First-principles data

Formula & Symmetry & Case & Theory & Remark & Result \\
\hline
MnAg$_8$ & I4/mmm, #139 & - & optB88-vdW & not the ground state & calculated E$_g$ 0.0 eV \\
Al$_2$BP$_2$As & P3m1, #156 & - & r²SCAN & - & CBM effective mass 0.35 m_e \\
Ti$_2$IrSi$_3$ & P4/mmm, #123 & lattice fixed to that of Ru$_2$IrSi$_3$ & GGA-PBEsol & - & calculated E$_g$ 0.0 eV \\
AlBP$_2$ & P3m1, #156 & at 2.5 gigapascals & r²SCAN & - & a 3.479 Å; lattice parameter c 5.956 Å; calculated density 2.652 g/cm³; mean NN distance 2.075 Å; shortest Al nearest-neighbour distance 2.247 Å; distance from aluminum to the furthest atom in its first coordination sphere 2.356 Å \\
Y$_3$Sb$_2$S & P$\bar{3}$m1, #164 & - & MACE-MPA-0 (machine-learned potential) & - & formation enthalpy -1.4 eV per atom \\
AlGaP2Te6Se2 & P1 & - & r²SCAN & - & hole eff. mass (directional harmonic avg.) 0.603 m_e; frequency of the highest optical mode at Γ in the computed cell 403.8 1/cm; enthalpy of mixing ΔH$_{mix}$ from the P1 end members AlPTe$_3$Se and GaPTe$_3$Se -0.024 meV atom⁻¹ \\
VSiC$_2$ & Pmn2$_1$, #31 & lattice fixed to that of WSiC$_2$ & HSE & - & DOS within ~0.2 eV of E$_F$ 0.093 states/eV per atom; spin polarization P close to the Fermi level 99.92 %; largest on-site spin moment 0.967 μB \\
ordered Ga$_{0.6}$Al$_{0.4}$As$_{0.2}$Sb$_{0.8}$ & Imm2, #44 & - & HSE & - & formation enthalpy -0.3 eV per atom \\